First-principles data

isolated neutral Ti–Mn atom pair, lowest potential curve found, separated-atom asymptote set to zero
functional: scalar-relativistic MP2
remark: not checked against measurements; far from CCSD(T), as second order isn't enough
pair potential V(r) at r = 1 Å: 45.36 eV
pair potential V(r) at r = 1.1 Å: 21.53 eV
pair potential V(r) at r = 1.2 Å: 6.611 eV

isolated neutral F–Na atom pair, lowest potential curve found, separated-atom asymptote set to zero
functional: scalar-relativistic Hartree-Fock
remark: not checked against measurements
pair potential V(r) at r = 1.4 Å: 1.354 eV
pair potential V(r) at r = 1.5 Å: -0.670 eV

isolated neutral Rh–Pb atom pair, lowest potential curve found, separated-atom asymptote set to zero
functional: scalar-relativistic LDA
remark: not checked against measurements
pair potential V(r) at r = 0.9 Å: 479.1 eV
pair potential V(r) at r = 1 Å: 303.0 eV

an isolated pair of neutral Pd and Pb atoms, lowest electronic state found, relative to the separate atoms
functional: scalar-relativistic PBE0
remark: not checked against measurements; lacks spin-orbit coupling, which matters here
pair potential V(r) at r = 2 Å: 0.953 eV
pair potential V(r) at r = 2.2 Å: -1.372 eV
pair potential V(r) at r = 2.4 Å: -2.000 eV

isolated neutral Cu–Ta atom pair, lowest potential curve found, separated-atom asymptote set to zero
functional: scalar-relativistic MP2
remark: not checked against measurements
pair potential V(r) at r = 0.8 Å: 405.9 eV
pair potential V(r) at r = 0.9 Å: 236.3 eV

isolated neutral Cr–Fe atom pair, lowest potential curve found, separated-atom asymptote set to zero
functional: scalar-relativistic PBE0
remark: not checked against measurements
pair potential V(r) at r = 1.1 Å: 29.75 eV
pair potential V(r) at r = 1.2 Å: 16.09 eV
pair potential V(r) at r = 1.3 Å: 8.719 eV
pair potential V(r) at r = 1.4 Å: 5.027 eV
pair potential V(r) at r = 1.5 Å: 3.349 eV
pair potential V(r) at r = 1.6 Å: 2.602 eV

isolated neutral Rb–Lu atom pair, lowest potential curve found, separated-atom asymptote set to zero
functional: scalar-relativistic r2SCAN
remark: not checked against measurements
pair potential V(r) at r = 0.8 Å: 545.0 eV
pair potential V(r) at r = 0.9 Å: 340.2 eV
pair potential V(r) at r = 1 Å: 218.0 eV
pair potential V(r) at r = 1.1 Å: 143.2 eV
pair potential V(r) at r = 1.2 Å: 95.32 eV
pair potential V(r) at r = 1.3 Å: 64.55 eV

isolated neutral Ar–Hf atom pair, lowest potential curve found, separated-atom asymptote set to zero
functional: scalar-relativistic PBE0
remark: not checked against measurements
pair potential V(r) at r = 0.3 Å: 7533.5 eV
pair potential V(r) at r = 0.35 Å: 5025.8 eV
pair potential V(r) at r = 0.4 Å: 3472.5 eV
pair potential V(r) at r = 0.45 Å: 2438.5 eV
pair potential V(r) at r = 0.5 Å: 1742.2 eV
pair potential V(r) at r = 0.6 Å: 952.7 eV

an isolated pair of neutral C and W atoms, lowest electronic state found, relative to the separate atoms
functional: scalar-relativistic r2SCAN
remark: not checked against measurements
pair potential V(r) at r = 0.5 Å: 674.2 eV
pair potential V(r) at r = 0.6 Å: 374.6 eV
pair potential V(r) at r = 0.7 Å: 213.5 eV

isolated neutral Be–Pb atom pair, lowest potential curve found, separated-atom asymptote set to zero
functional: scalar-relativistic ωB97M-V
remark: not checked against measurements; lacks spin-orbit coupling, which matters here
pair potential V(r) at r = 1.4 Å: 11.11 eV
pair potential V(r) at r = 1.5 Å: 7.352 eV
pair potential V(r) at r = 1.6 Å: 4.671 eV
pair potential V(r) at r = 1.8 Å: 1.434 eV
pair potential V(r) at r = 2 Å: -0.089 eV
pair potential V(r) at r = 2.2 Å: -0.699 eV

isolated neutral Be–I atom pair, lowest potential curve found, separated-atom asymptote set to zero
functional: scalar-relativistic PBE0
remark: not checked against measurements
pair potential V(r) at r = 1 Å: 50.77 eV
pair potential V(r) at r = 1.1 Å: 34.42 eV
pair potential V(r) at r = 1.2 Å: 22.84 eV
pair potential V(r) at r = 1.3 Å: 14.53 eV
pair potential V(r) at r = 1.4 Å: 8.616 eV
pair potential V(r) at r = 1.5 Å: 4.481 eV

isolated neutral N–Ir atom pair, lowest potential curve found, separated-atom asymptote set to zero
functional: scalar-relativistic LDA
remark: not checked against measurements; lacks spin-orbit coupling, which matters here
pair potential V(r) at r = 0.8 Å: 131.4 eV
pair potential V(r) at r = 0.9 Å: 70.47 eV
pair potential V(r) at r = 1 Å: 35.79 eV
pair potential V(r) at r = 1.1 Å: 15.61 eV
pair potential V(r) at r = 1.2 Å: 3.836 eV
pair potential V(r) at r = 1.3 Å: -2.821 eV